* antipolar orthorhombic (Pbca) ZrO2 with Ti on 6.25% of the cation sites, clamped to the polar phase's (001) plane at -2% biaxial strain, in its own lowest orientation, one quasi-random Zr30Ti2O64 cell: LDA (remark: not checked against measurements) film energy relative to the polar orthorhombic phase (Pca2_1) film -38.9 meV per formula unit